Computed values

DD-r2SCAN gives Mg on In's site in bixbyite In2O3 (Ia-3) (on the In site with 6 O neighbours at a mean 2.19 Å, net spin 2 μB at charge +1 and 1 μB at charge 0) (remark: the same atoms are lower as another defect; from an extrapolated curve; such values missed their lab check) an energy released on relaxing charge state +1 from the equilibrium geometry of charge state 0 to its own of 0.98 eV and a dimensionless Huang–Rhys coupling constant S for the defect relaxing in charge state +1 from its charge 0 geometry of 34.
HISS gives the point defect F_i in alpha-quartz SiO2 (P3_221) (μ_tot(q = +1) = 0 μB, μ_tot(q = 0) = 1 μB, q = +1 in a metastable atomic configuration) (remark: the same atoms are lower as another defect; such values missed their lab check) an energy released on relaxing charge state 0 from the equilibrium geometry of charge state +1 to its own of 6.08 eV.
hybrid DFT (HSE06) gives Sc on Hf's site next to a vacancy of O in monoclinic HfO2 (P21/c) (on the O site with 4 Hf neighbours at a mean 2.20 Å, net spin 0 μB at charge -1 and 1 μB at charge -2) (remark: the pair isn't bound at some charges; such values missed their lab check) an energy released on relaxing charge state -1 from the equilibrium geometry of charge state -2 to its own of 0.76 eV, a dimensionless Huang–Rhys coupling constant S for the defect relaxing in charge state -1 from its charge -2 geometry of 19, an accepting-mode phonon energy ħΩ for charge state -1, along the -1/-2 configuration coordinate of 29 meV and an accepting-mode phonon energy ħΩ for charge state -2, along the -1/-2 configuration coordinate of 28 meV.
DFT (r2SCAN) predicts that the point defect B_i in zinc-blende Si0.5Ge0.5 (ordered-alloy cell, spin magnetization 0 μB with defect charge +1 and 1 μB with defect charge 0, defect charge 0 taken in a metastable atomic arrangement) (remark: one charge is never the lowest (negative U); from an extrapolated curve; such values missed their lab check) has an energy released on relaxing charge state 0 from the equilibrium geometry of charge state +1 to its own of 0.10 eV and a dimensionless Huang–Rhys coupling constant S for the defect relaxing in charge state 0 from its charge +1 geometry of 6.4.
DD-r2SCAN gives the point defect C_O in hexagonal La2O3 (P-3m1) (μ_tot(q = +6) = 0 μB, μ_tot(q = +5) = 1 μB, q = +5 in a metastable atomic configuration) (remark: it has rearranged away from the named sites; one charge is never the lowest (negative U); an unsure charge correction; such values missed their lab check) an energy released on relaxing charge state +6 from the equilibrium geometry of charge state +5 to its own of 1.12 eV and an energy released on relaxing charge state +5 from the equilibrium geometry of charge state +6 to its own of 1.23 eV.
DFT (r2SCAN) predicts that the Ta_Hf-H_i associate in ordered Hf0.5Zr0.5O2 (Pc) (μ_tot(q = +1) = 1 μB, μ_tot(q = 0) = 0 μB, q = +1 in a metastable atomic configuration) (remark: one charge is never the lowest (negative U); from an extrapolated curve; such values missed their lab check) has an energy released on relaxing charge state 0 from the equilibrium geometry of charge state +1 to its own of 2.84 eV.
DD-r2SCAN predicts that the point defect P_O in ZnO (overall spin moment 0 μB when the defect charge is +1, 1 μB when it is 0) (remark: one charge is never the lowest (negative U); a lower electronic state was found; from an extrapolated curve; such values missed their lab check) has an energy released on relaxing charge state 0 from the equilibrium geometry of charge state +1 to its own of 3.03 eV.
HISS predicts that the point defect Pt_i in corundum (Al2O3) (μ_tot(q = 0) = 0 μB, μ_tot(q = -1) = 1 μB, q = 0 in a metastable atomic configuration) (remark: one charge is never the lowest (negative U); such values missed their lab check) has an energy released on relaxing charge state 0 from the equilibrium geometry of charge state -1 to its own of 1.65 eV.
DD-r2SCAN gives the B_C-v_C associate in cubic diamond (C) (overall spin moment 0 μB when the defect charge is +1, 1 μB when it is 0) (remark: such values missed their lab check) an energy released on relaxing charge state +1 from the equilibrium geometry of charge state 0 to its own of 0.11 eV, a dimensionless Huang–Rhys coupling constant S for the defect relaxing in charge state +1 from its charge 0 geometry of 1.2, an accepting-mode phonon energy ħΩ for charge state +1, along the +1/0 configuration coordinate of 91 meV, an energy released on relaxing charge state 0 from the equilibrium geometry of charge state +1 to its own of 0.11 eV, a dimensionless Huang–Rhys coupling constant S for the defect relaxing in charge state 0 from its charge +1 geometry of 1.2 and an accepting-mode phonon energy ħΩ for charge state 0, along the +1/0 configuration coordinate of 93 meV.
DFT (r2SCAN) gives the point defect Ir_Zr in monoclinic ZrO2 (P2_1/c) (overall spin moment 4 μB when the defect charge is +3, 3 μB when it is +2) (remark: the spin is unsure; one charge would lose its carrier to a band; from an extrapolated curve; such values missed their lab check) an energy released on relaxing charge state +3 from the equilibrium geometry of charge state +2 to its own of 0.81 eV and a dimensionless Huang–Rhys coupling constant S for the defect relaxing in charge state +3 from its charge +2 geometry of 22.
DFT (r2SCAN) predicts that the Mg_Al-H_i associate in AlN (overall spin moment 1 μB when the defect charge is +1, 0 μB when it is 0) (remark: one charge would lose its carrier to a band; from an extrapolated curve; such values missed their lab check) has an energy released on relaxing charge state +1 from the equilibrium geometry of charge state 0 to its own of 0.29 eV and a dimensionless Huang–Rhys coupling constant S for the defect relaxing in charge state +1 from its charge 0 geometry of 3.9.
hybrid DFT (HSE06) predicts that the C_Si-v_N associate in β-Si3N4 (N site surrounded by 3 Si atoms averaging 1.73 Å away, m_tot(q = 0) = 1 μB, m_tot(q = -1) = 0 μB, q = -1 not in its ground-state configuration) (remark: such values missed their lab check) has an energy released on relaxing charge state 0 from the equilibrium geometry of charge state -1 to its own of 1.73 eV, a dimensionless Huang–Rhys coupling constant S for the defect relaxing in charge state 0 from its charge -1 geometry of 40, an accepting-mode phonon energy ħΩ for charge state 0, along the 0/-1 configuration coordinate of 39 meV, an energy released on relaxing charge state -1 from the equilibrium geometry of charge state 0 to its own of 1.20 eV, a dimensionless Huang–Rhys coupling constant S for the defect relaxing in charge state -1 from its charge 0 geometry of 26 and an accepting-mode phonon energy ħΩ for charge state -1, along the 0/-1 configuration coordinate of 41 meV.
HISS gives the point defect Al_Y in C-type Y2O3 (at the Y site with 6 O neighbors (average distance 2.28 Å), spin moment 0 μB in the 0 charge state and 1 μB in the -1 charge state) (remark: such values missed their lab check) an energy released on relaxing charge state 0 from the equilibrium geometry of charge state -1 to its own of 1.37 eV, a dimensionless Huang–Rhys coupling constant S for the defect relaxing in charge state 0 from its charge -1 geometry of 35, an accepting-mode phonon energy ħΩ for charge state 0, along the 0/-1 configuration coordinate of 35 meV and an accepting-mode phonon energy ħΩ for charge state -1, along the 0/-1 configuration coordinate of 34 meV.
DFT (r2SCAN) gives Si on As's site next to a vacancy of As in zinc-blende GaAs (F-43m) (net spin 1 μB at charge +1 and 0 μB at charge 0) (remark: one charge is never the lowest (negative U); one charge would lose its carrier to a band; such values missed their lab check) an energy released on relaxing charge state 0 from the equilibrium geometry of charge state +1 to its own of 0.60 eV.
hybrid DFT (HSE06) gives the point defect Cr_Ga in CuAu-I ordered In0.5Ga0.5As (P-4m2) (overall spin moment 3 μB when the defect charge is 0, 4 μB when it is -1) (remark: such values missed their lab check) an energy released on relaxing charge state 0 from the equilibrium geometry of charge state -1 to its own of 0.15 eV, a dimensionless Huang–Rhys coupling constant S for the defect relaxing in charge state 0 from its charge -1 geometry of 12, an accepting-mode phonon energy ħΩ for charge state 0, along the 0/-1 configuration coordinate of 11 meV, an energy released on relaxing charge state -1 from the equilibrium geometry of charge state 0 to its own of 0.15 eV, a dimensionless Huang–Rhys coupling constant S for the defect relaxing in charge state -1 from its charge 0 geometry of 12 and an accepting-mode phonon energy ħΩ for charge state -1, along the 0/-1 configuration coordinate of 11 meV.
DD-r2SCAN gives the point defect Co_Hf in hafnon (HfSiO4) (overall spin moment 5 μB when the defect charge is 0, 4 μB when it is -1) (remark: such values missed their lab check) an energy released on relaxing charge state 0 from the equilibrium geometry of charge state -1 to its own of 1.10 eV, a dimensionless Huang–Rhys coupling constant S for the defect relaxing in charge state 0 from its charge -1 geometry of 29, an accepting-mode phonon energy ħΩ for charge state 0, along the 0/-1 configuration coordinate of 31 meV, an energy released on relaxing charge state -1 from the equilibrium geometry of charge state 0 to its own of 1.45 eV, a dimensionless Huang–Rhys coupling constant S for the defect relaxing in charge state -1 from its charge 0 geometry of 36 and an accepting-mode phonon energy ħΩ for charge state -1, along the 0/-1 configuration coordinate of 35 meV.
DFT (r2SCAN) predicts that Mn on Ti's site in anatase TiO2 (I41/amd) (net spin 3 μB at charge 0 and 4 μB at charge -1) (remark: such values missed their lab check) has an energy released on relaxing charge state 0 from the equilibrium geometry of charge state -1 to its own of 0.89 eV, a dimensionless Huang–Rhys coupling constant S for the defect relaxing in charge state 0 from its charge -1 geometry of 14, an accepting-mode phonon energy ħΩ for charge state 0, along the 0/-1 configuration coordinate of 53 meV and an accepting-mode phonon energy ħΩ for charge state -1, along the 0/-1 configuration coordinate of 50 meV.
hybrid DFT (HSE06) gives the W_In-O_i associate in InGaZnO4 (P2/m) (ordered-cation cell, In site, coordination number 6 (O), d_avg = 2.19 Å, M = 0 μB (q = +3), M = 1 μB (q = +2), metastable at q = +2) (remark: one charge is never the lowest (negative U); such values missed their lab check) an energy released on relaxing charge state +3 from the equilibrium geometry of charge state +2 to its own of 0.94 eV, a dimensionless Huang–Rhys coupling constant S for the defect relaxing in charge state +3 from its charge +2 geometry of 37, an accepting-mode phonon energy ħΩ for charge state +3, along the +3/+2 configuration coordinate of 20 meV, an energy released on relaxing charge state +2 from the equilibrium geometry of charge state +3 to its own of 1.00 eV, a dimensionless Huang–Rhys coupling constant S for the defect relaxing in charge state +2 from its charge +3 geometry of 40 and an accepting-mode phonon energy ħΩ for charge state +2, along the +3/+2 configuration coordinate of 20 meV.
DD-r2SCAN predicts that the Sc_Si-v_C associate in 4H-SiC (on a hexagonal C lattice site and a quasi-cubic Si lattice site, total spin moment 0 μB in the +1 charge state and 1 μB in the 0 charge state) (remark: such values missed their lab check) has an energy released on relaxing charge state +1 from the equilibrium geometry of charge state 0 to its own of 0.50 eV, a dimensionless Huang–Rhys coupling constant S for the defect relaxing in charge state +1 from its charge 0 geometry of 10, an accepting-mode phonon energy ħΩ for charge state +1, along the +1/0 configuration coordinate of 43 meV, an energy released on relaxing charge state 0 from the equilibrium geometry of charge state +1 to its own of 0.48 eV, a dimensionless Huang–Rhys coupling constant S for the defect relaxing in charge state 0 from its charge +1 geometry of 9.9 and an accepting-mode phonon energy ħΩ for charge state 0, along the +1/0 configuration coordinate of 42 meV.
DFT (r2SCAN) predicts that the point defect v_Se in ZnSe (overall spin moment 1 μB when the defect charge is +1, 0 μB when it is 0) (remark: one charge is never the lowest (negative U); such values missed their lab check) has an energy released on relaxing charge state 0 from the equilibrium geometry of charge state +1 to its own of 1.25 eV.
HISS gives the Sn_Si-Te_Si associate in Si (overall spin moment 1 μB when the defect charge is +1, 0 μB when it is 0) (remark: depends on the cell's size; such values missed their lab check) an energy released on relaxing charge state +1 from the equilibrium geometry of charge state 0 to its own of 0.01 eV, a dimensionless Huang–Rhys coupling constant S for the defect relaxing in charge state +1 from its charge 0 geometry of 0.39, an accepting-mode phonon energy ħΩ for charge state +1, along the +1/0 configuration coordinate of 33 meV, an energy released on relaxing charge state 0 from the equilibrium geometry of charge state +1 to its own of 0.01 eV, a dimensionless Huang–Rhys coupling constant S for the defect relaxing in charge state 0 from its charge +1 geometry of 0.37 and an accepting-mode phonon energy ħΩ for charge state 0, along the +1/0 configuration coordinate of 32 meV.
HISS predicts that the point defect Rh_In in InP (overall spin moment 2 μB when the defect charge is 0, 3 μB when it is -1) (remark: the spin is unsure; such values missed their lab check) has an energy released on relaxing charge state 0 from the equilibrium geometry of charge state -1 to its own of 0.23 eV, a dimensionless Huang–Rhys coupling constant S for the defect relaxing in charge state 0 from its charge -1 geometry of 13, an accepting-mode phonon energy ħΩ for charge state 0, along the 0/-1 configuration coordinate of 17 meV, an energy released on relaxing charge state -1 from the equilibrium geometry of charge state 0 to its own of 0.24 eV, a dimensionless Huang–Rhys coupling constant S for the defect relaxing in charge state -1 from its charge 0 geometry of 13 and an accepting-mode phonon energy ħΩ for charge state -1, along the 0/-1 configuration coordinate of 17 meV.
HISS predicts that the point defect v_Be in wurtzite BeO (overall spin moment 1 μB when the defect charge is -1, 0 μB when it is -2) (remark: such values missed their lab check) has an energy released on relaxing charge state -1 from the equilibrium geometry of charge state -2 to its own of 1.36 eV, a dimensionless Huang–Rhys coupling constant S for the defect relaxing in charge state -1 from its charge -2 geometry of 13, an accepting-mode phonon energy ħΩ for charge state -1, along the -1/-2 configuration coordinate of 98 meV, an energy released on relaxing charge state -2 from the equilibrium geometry of charge state -1 to its own of 1.54 eV, a dimensionless Huang–Rhys coupling constant S for the defect relaxing in charge state -2 from its charge -1 geometry of 13 and an accepting-mode phonon energy ħΩ for charge state -2, along the -1/-2 configuration coordinate of 112 meV.
DD-r2SCAN gives Cr on B's site in cubic BAs (F-43m) (net spin 3 μB at charge 0 and 4 μB at charge -1) (remark: such values missed their lab check) an energy released on relaxing charge state 0 from the equilibrium geometry of charge state -1 to its own of 0.17 eV, a dimensionless Huang–Rhys coupling constant S for the defect relaxing in charge state 0 from its charge -1 geometry of 11, an accepting-mode phonon energy ħΩ for charge state 0, along the 0/-1 configuration coordinate of 16 meV, an energy released on relaxing charge state -1 from the equilibrium geometry of charge state 0 to its own of 0.16 eV, a dimensionless Huang–Rhys coupling constant S for the defect relaxing in charge state -1 from its charge 0 geometry of 9.7 and an accepting-mode phonon energy ħΩ for charge state -1, along the 0/-1 configuration coordinate of 16 meV.